Computed values

At the DFT (r2SCAN) level, the 119Sn Mössbauer resonance in hexagonal TmPt2Sn (P6_3/mmc, no. 194) shows an isomer shift against CaSnO3 or SnO2 (Sn) of 1.48 mm/s, a quadrupole splitting (Sn) of -1.49 mm/s, a field gradient Vzz (Sn) of 17.9 ×10²¹ V/m² and a field gradient's asymmetry (Sn) of 0.00.
At the DFT (r2SCAN) level, the 119Sn Mössbauer resonance in hexagonal SnTa4Se8 (P6_3/mmc, no. 194) shows an isomer shift against CaSnO3 or SnO2 (Sn) of 3.83 mm/s, a quadrupole splitting (Sn) of 0.05 mm/s, a field gradient Vzz (Sn) of -0.64 ×10²¹ V/m² and a field gradient's asymmetry (Sn) of 0.00.